Simulation summary

## amorphous InGaZnO4, O atom (bonded to 2 In and 1 Zn at 1.97 to 2.10 Å), defect-free, quenched sample 6
LAK on r²SCAN geometries results
remark: such values missed their lab check; a learned potential made the glass
C_Q (e²qQ/h) of ¹⁷O: 3.61 MHz